Task: estimate the r²SCAN+rVV10 result for a C atom (in C2H6In; bonded to 3 H and In; one of 2 alike) of the adsorbed product of the step O-H* + InMe3 → O-InMe2* + CH4 on (-111) face of monoclinic-phase HfO2 hydroxylated to 2.3 terminal and 2.3 bridging OH nm⁻² with 2.3 coadsorbed H2O nm⁻² (0.76 nm⁻² coverage) (remark: the product may have lower forms).
Answer: carbon–hydrogen bond length 1.09 angstrom, carbon–indium bond length 2.15 angstrom and height along the surface normal, measured from the adsorbate-free slab's topmost heavy atom 2.5 angstrom